compound; symmetry; case; theory; remark; result
MnRh5Cu2; I4/mmm; neutral vacant Mn site, calculated in a cell of 32 atoms; DFT-PBEsol; doubtful: it relaxed to a cell whose proportions differ from the given one's by over 8%; "electronic density of states near the Fermi level (within about 0.4 eV) 1.158 states/eV per atom; spin polarisation of the electronic states near the Fermi level 17.08 %; total spin moment ms of the cell 4.769 Bohr magnetons; largest local spin magnetic moment μ_spin 2.397 Bohr magnetons"
Ti2Si3; Fmmm; As dopant on a Si site (site 1 of 2), on 1 of 18 sublattice sites; hybrid DFT (HSE06); -; electronic density of states near the Fermi level (within about 0.4 eV) 0.259 states/eV per atom
Hf2TaMoSi2; Pmc21; -; hybrid DFT (HSE06); -; electronic density of states near the Fermi level (within about 0.4 eV) 0.204 states/eV per atom
TiTaAlC; P-6m2; neutral Ta antisite on the Al site (next to 6 Al and 6 Ta), calculated in a cell of 32 atoms; hybrid DFT (HSE06); -; electronic density of states near the Fermi level (within about 0.4 eV) 0.303 states/eV per atom
La2Cu2O5; Cm; F dopant on an O site (5-fold site), on 1 of 20 sublattice sites; DFT (r2SCAN); doubtful: the cells may be in different spin or electronic states, so their differences needn't come from the stated change; "electronic density of states near the Fermi level (within about 0.4 eV) 0.175 states/eV per atom; spin polarisation of the electronic states near the Fermi level -55.82 %; total spin moment ms of the cell 2.999 Bohr magnetons; largest local spin magnetic moment μ_spin 0.550 Bohr magnetons"
W3Mo5; P4mm; -; DFT-PBEsol; -; electronic density of states near the Fermi level (within about 0.4 eV) 0.608 states/eV per atom
Fe13Co3; P4/mmm; neutral vacant Co site (site 3 of 3), calculated in a cell of 32 atoms; DFT-PBEsol; -; "electronic density of states near the Fermi level (within about 0.4 eV) 0.890 states/eV per atom; spin polarisation of the electronic states near the Fermi level 14.64 %; total spin moment ms of the cell 69.39 Bohr magnetons; largest local spin magnetic moment μ_spin 2.544 Bohr magnetons"
MoP2; Cmc21; In substituting for Mo, 12.5% In; MN15-L; -; electronic density of states near the Fermi level (within about 0.4 eV) 0.229 states/eV per atom
BaRh2SnAs; I4mm; P dopant on an As site, on 1 of 5 sublattice sites; DFT (r2SCAN); -; electronic density of states near the Fermi level (within about 0.4 eV) 0.460 states/eV per atom
Y2Pt5Si2; P4/mmm; neutral vacant Y site (12-fold site), calculated in a cell of 36 atoms; r2SCAN+SOC; -; electronic density of states near the Fermi level (within about 0.4 eV) 0.402 states/eV per atom
Mg2YPd5; I4/mmm; Cd substituting for Mg, 1 in 8; DFT (r2SCAN); -; electronic density of states near the Fermi level (within about 0.4 eV) 0.321 states/eV per atom
1T-TiSe2; P-3m1; Si dopant on a Se site, on 1 of 18 sublattice sites; rev-vdW-DF2; -; electronic density of states near the Fermi level (within about 0.4 eV) 0.431 states/eV per atom
fluorite-type PtIn2; -; Ge dopant on an In site, on 1 of 16 sublattice sites; mTASK; -; electronic density of states near the Fermi level (within about 0.4 eV) 0.371 states/eV per atom
Cu2PtNiAl4; P4/mmm; -; optB88-vdW; -; electronic density of states near the Fermi level (within about 0.4 eV) 0.233 states/eV per atom
In5N3P2; R3m; -; hybrid DFT (HSE06); -; electronic density of states near the Fermi level (within about 0.4 eV) 0.059 states/eV per atom
ZrTiSn2S8; P2/m; Cl dopant on a S site (next to 2 Sn and 1 Ti), on 1 of 16 sublattice sites; vdW-DF; -; electronic density of states near the Fermi level (within about 0.4 eV) 0.168 states/eV per atom
HfZrAs2S2; C2; neutral vacant Hf site, calculated in a cell of 30 atoms; r2SCAN+D3(BJ)-ATM; -; electronic density of states near the Fermi level (within about 0.4 eV) 0.258 states/eV per atom
gupeiite (Fe3Si); -; Bi dopant on a Fe site (next to 8 Fe), on 1 of 24 sublattice sites; DFT (LDA); -; "electronic density of states near the Fermi level (within about 0.4 eV) 1.040 states/eV per atom; spin polarisation of the electronic states near the Fermi level 16.26 %; total spin moment ms of the cell 31.67 Bohr magnetons; largest local spin magnetic moment μ_spin 2.553 Bohr magnetons"
YRu3AlSn; P-6m2; -; DFT-PBEsol; -; electronic density of states near the Fermi level (within about 0.4 eV) 1.149 states/eV per atom
TiNbMn4; P-3m1; -; MS1; doubtful: the cells may be in different spin or electronic states, so their differences needn't come from the stated change; electronic density of states near the Fermi level (within about 0.4 eV) 1.280 states/eV per atom
TaRuPt2; P4/mmm; -; DFT (r2SCAN); -; electronic density of states near the Fermi level (within about 0.4 eV) 0.511 states/eV per atom
HfNbCr4; F-43m; -; DFT (r2SCAN); -; electronic density of states near the Fermi level (within about 0.4 eV) 0.668 states/eV per atom
Ca2Pt3CuGa4; P-4m2; Au dopant on a Cu site, on 1 of 4 sublattice sites; HISS; -; electronic density of states near the Fermi level (within about 0.4 eV) 0.349 states/eV per atom
Ti2Co3Ge; P63/mmc; -; DFT-PBEsol; -; "electronic density of states near the Fermi level (within about 0.4 eV) 1.157 states/eV per atom; G_Hill 78.99 GPa; Hill-averaged Young's modulus 210.9 GPa; elastic constant C11 376.2 GPa; elastic constant C12 114.3 GPa; elastic constant C13 139.0 GPa"
Ta4Nb2Mo; Cmmm; -; HSE12s+SOC; -; "electronic density of states near the Fermi level (within about 0.4 eV) 0.696 states/eV per atom; mixing enthalpy with respect to P6/mmm Ta4Nb3 and P6/mmm Ta4Mo3 -10.87 meV atom⁻¹"
ZnGa8Al2; P4/mmm; -; r2SCAN+SOC; -; electronic density of states near the Fermi level (within about 0.4 eV) 0.354 states/eV per atom
La4Pt2Pd6Al7Ni; P-42m; far pair; hybrid DFT (HSE06); -; electronic density of states near the Fermi level (within about 0.4 eV) 0.557 states/eV per atom
L12 TiPt3; Pm-3m; Ba dopant on a Ti site, on 1 of 8 sublattice sites; hybrid DFT (HSE06); doubtful; electronic density of states near the Fermi level (within about 0.4 eV) 0.268 states/eV per atom
Mg6Bi2N; Fm-3m; -; WC; -; electronic density of states near the Fermi level (within about 0.4 eV) 0.343 states/eV per atom
MgScCo4B4; P4/mmm; neutral Co-on-B antisite (site 1 of 2), 40-atom cell; hybrid DFT (HSE06); -; electronic density of states near the Fermi level (within about 0.4 eV) 0.284 states/eV per atom
YNb2Ru3; P4/mmm; neutral Nb self-interstitial, calculated in a cell of 24 atoms; DFT (r2SCAN); -; electronic density of states near the Fermi level (within about 0.4 eV) 0.729 states/eV per atom
InTe-II; -; Si dopant on an In site, on 1 of 16 sublattice sites; DFT (r2SCAN); -; electronic density of states near the Fermi level (within about 0.4 eV) 0.420 states/eV per atom